DFT results

Formula	Space group	System	Method	Remark	A$_{iso}$(¹⁷⁷Hf) [MHz]	¹⁷⁷Hf anisotropic hyperfine parameter b (A∥ = a + 2b) [MHz]
hafnia	Pca2$_{1}$	$\mathrm{Si_{Hf}}$-$\mathrm{Si_{Hf}}$ associate, charge +1, spin 1/2, about C1 symmetry, nucleus: Hf with 7 O at 2.09 to 2.26 Å, 3.71 Å from the atom with the most spin	r2SCAN on HSE06 geometries	a lower, rearranged state exists; the electron may be partly the host's own; the isotropic part lacks core polarization	-5.32	0.22